Simulation summary

Task: estimate the HSE result for In3AlN4 (11-20) (R-3m, no. 166) (4.8 Å thick layer).
Answer: theoretical bandgap 0.00 eV

Task: estimate the HSE result for a Si atom occupying a P lattice site (Si_P) in Na2PSe3 (Cmce, no. 64) (sublattice concentration 1/4).
Answer: theoretical largest gap near EF 2.756 eV and theoretical HOMO-LUMO energy gap ΔEHL 0.000 eV

Q: What does GGA-PBEsol give for CsRbY2Se4 (P-6m2, no. 187)?
A: The volume is 30.3 A^3/atom.

Q: What does LAK give for KAgRuCl6 (P312, no. 149) (remark: doubtful: it includes the strain energy of another functional's geometry)?
A: The enthalpy of formation is -1.17 eV per atom.

Q: What does HISS give for a Pb atom occupying a Si lattice site (Pb_Si) (site 5 of 7) in Sn4Ge5Si7 (P3m1, no. 156) (sublattice concentration 1/21)?
A: The theoretical HOMO-LUMO energy gap ΔEHL is 0.033 eV.

Q: What does HSE give for a Ga atom occupying a Ti lattice site (Ga_Ti) in a sheet of HfTiSSe3 (sublattice concentration 1/6)?
A: The energy of substitution is 3.32 eV.

Q: What does r2SCAN+D3(BJ)-ATM give for CaHgO2 (11-20) (P63/mmc, no. 194) (8.9 Å thick layer)?
A: The specific surface energy is 0.80 J/m².

Q: What does GGA-PBEsol give for Rb at the K position in rhombohedral KBS2 (No. 167) (sublattice concentration 1/6)?
A: The theoretical largest gap near EF is 2.618 eV and the theoretical HOMO-LUMO energy gap ΔEHL is 2.618 eV.